Computed values

Crystal & Symmetry & Case & Method & Remark & Result \\
\hline
(001) CaGeO3 perovskite surface & No. 62 & 10.5 Å thick & DFT (PBEsol) & - & valence band maximum below the vacuum level 6.16 eV \\
L12-ordered Fe3Pd & - & - & DFT (PBEsol) & - & computed band gap 0.00 eV \\
tetragonal As4Ba2Cu3Mg & No. 115 & neutral arsenic vacancy defect (VAs) (site 3 of 3), supercell of 30 atoms & DFT (PBEsol) & - & DOS within ~0.4 eV of EF 0.170 states/eV per atom \\
monoclinic Au2Pd6Zr & No. 12 & neutral zirconium vacancy defect (VZr), 36-atom cell, chemical potentials of the pure elements & BEEF-vdW & doubtful: it includes the strain energy of another functional's geometry & ΔEf 3.58 eV \\
trigonal AlMo2N4W & No. 156 & - & r²SCAN+SOC & - & DOS within ~0.4 eV of EF 0.538 states/eV per atom \\
(110) monoclinic Ga4O8Si surface & No. 12 & 8.5 Å thick & PBEsol+D3(BJ) & doubtful: it includes the strain energy of another functional's geometry & surface formation energy 1.59 J/m^2 \\
orthorhombic Ag3InMg2 & No. 65 & - & DFT (PBEsol) & - & DOS within ~0.4 eV of EF 0.222 states/eV per atom \\
(110) orthorhombic Cu2SSe2Sn surface & No. 36 & 11.8 Å thick & DFT (r2SCAN) & - & surface formation energy 0.38 J/m^2 \\
orthorhombic Au12CuIn3 & No. 38 & neutral gold vacancy defect (VAu) (site 5 of 7), supercell of 32 atoms & hybrid DFT (HSE06) & - & DOS within ~0.4 eV of EF 0.271 states/eV per atom \\
(001) tetragonal IrNiSi surface & No. 129 & 11.9 Å thick & r²SCAN+rVV10 & - & vacuum work function 5.28 eV \\
CeClTe & - & thin film exposing the (001) face, approximately 8 Å thick, with S on the outermost Te sites & TASK & - & magnetic moment per atom 0.33 μB/atom \\
HgGeO3 & R-3c & - & hybrid DFT (HSE06) & - & formation energy from the elements -1.00 eV per atom \\